GGA-PBEsol gives Na2BaGeSSe3 (No. 8) (under biaxial strain of +1% in the (001) plane) an average electron effective mass of 0.46 m₀.

GGA-PBEsol predicts that GaCd2AuS4 (No. 121) (remark: doubtful: the gap is so narrow that the bands may be inverted) has an average electron effective mass of 0.06 m₀.

mBJ predicts that Al3Ga4As7 (No. 1) has an average electron effective mass of 0.12 m₀.

HSE06+D3 gives monoclinic benzene (C6H6) an average electron effective mass of 1.44 m₀.

r²SCAN gives ScInO3 (Pmn21) an average electron effective mass of 0.37 m₀.

rev-vdW-DF2 gives β-TeO2 (uniaxially strained by -1.6% along [001]) an average electron effective mass of 0.48 m₀.

optPBE-vdW gives LuCuO2 (R-3m) an average electron effective mass of 0.64 m₀.

r²SCAN gives Ag4HF3 (No. 221) an average electron effective mass of 0.46 m₀.

Measurements on Kr (solid, Fm-3m) at ambient pressure find an electron mass of 0.5 m_e (from Wannier series of methyl iodide impurity, impurity absorption spectra). mBEEF gives Kr (No. 225) (under 8 GPa pressure) an average electron effective mass of 0.38 m₀.

GGA-PBEsol predicts that HgBr3 (C2) has an average electron effective mass of 0.51 m₀.

r2SCAN+rVV10 gives C10H4F2O2S (No. 62) an average electron effective mass of 2.47 m₀.

LDA predicts that ScSiSe3 (No. 162) (remark: doubtful) has an average electron effective mass of 0.92 m₀.

GGA-PBEsol gives Cu2NaKRb2P2 (No. 6) an average electron effective mass of 0.43 m₀.

r²SCAN gives AlPO4 (P6422) (+2% biaxial strain in the (0001) plane, other dimensions held) an average electron effective mass of 0.54 m₀.

r²SCAN gives Zn2HgCdTe4 (No. 6) (under biaxial strain of -1.2% in the (001) plane) an average electron effective mass of 0.08 m₀.

As measured, WO3 (P21/c) at ambient pressure has an electron mass of 0.9 m_e (298 K, approximate value). GLLB-SC gives WO3 (No. 221) (under 5 GPa pressure) (remark: doubtful) an average electron effective mass of 0.35 m₀.